Calculated properties

Task: estimate the HSEsol+SOC result for the Hf-V-Pt compound Hf2V3Pt in R-3m (-0.75% uniaxial strain parallel to [0001]).
Answer: computed band gap 0.00 eV

Task: estimate the r²SCANh result for Hf4Ir4BiSb3 in P-43m.
Answer: computed band gap 1.44 eV

Task: estimate the GW (G₀W₀@PBEsol) result for CaCdHf2O6 in Imm2.
Answer: computed band gap 4.16 eV

Q: What does evGW0@r²SCAN give for the thallium bismuth telluride TlBiTe2 in R3m?
A: The computed band gap is 1.04 eV.